First-principles data

[PBEsol] TiSiC2 (P63mc), Nb substituting for Ti, 1 in 8: lattice parameter a = 3.176 Å, c-axis length = 10.70 Å, doped-site bond distance d_avg, averaged over the 4 nearest neighbours = 2.028 Å, change in cell volume per atom = 0.521 %
[PBEsol] TaNbSb2 (P1), Ti substituting for Ta (site 3 of 4), 12.5% Ti: lattice parameter a = 6.583 Å, lattice constant b = 7.378 Å, c-axis length = 8.274 Å, doped-site bond distance d_avg, averaged over the 6 nearest neighbours = 2.752 Å, change in cell volume per atom = -0.147 %